Calculated properties

m-hafnium oxide, N–F defect pair (N_O–F_O), charge -1, spin 1/2, on the O site with 4 Hf at a mean 2.20 Å and the O site with 3 Hf at a mean 2.08 Å, about C1 symmetry, nucleus: Hf with 6 O at 2.07 to 2.28 Å and 1 F at 2.17 Å, with the most spin
functional: HSE
remark: hardly checked against measurements for such a metal; the orbital term is left out, and may be large; the isotropic part lacks core polarization
principal ¹⁷⁷Hf hyperfine value (smallest in size): 2.40 MHz
principal ¹⁷⁷Hf hyperfine value (middle in size): -16.4 MHz
principal ¹⁷⁷Hf hyperfine value (largest in size): -23.7 MHz